DFT results

| compound | space group | case | theory | remark | result |
|---|---|---|---|---|---|
| Al$_2$As$_8$Ga$_3$In$_3$ | R3m | - | PBEsol | - | elastic modulus C$_{44}$ 29.77 GPa; polycrystalline Poisson's ratio ν (Hill average) 0.274; H$_V$ (empirical estimate) 5.095 GPa; polycrystalline longitudinal sound velocity 4.622 km s⁻¹; polycrystalline shear wave velocity 2.581 km s⁻¹; Debye temperature from elastic constants 293.6 K |
| Cs3K3TeS2Se3 | R3 | - | HISS | - | elastic modulus C$_{44}$ 7.74 GPa; highest Γ-point phonon frequency of the simulation cell 394.4 cm^-1; polycrystalline Poisson's ratio ν (Hill average) 0.285; polycrystalline longitudinal sound velocity 2.730 km s⁻¹; polycrystalline shear wave velocity 1.496 km s⁻¹; Debye temperature from elastic constants 144.9 K |
| Pd$_3$Pt$_2$ | I4/mmm | +1.5% equibiaxial strain in (110) | r²SCAN-L | - | mean atomic volume 16 Å³/atom |
| Ba$_4$BrFP$_2$ | P2/m | - | r²SCAN+D4 | doubtful | average electron effective mass 0.48 m_e |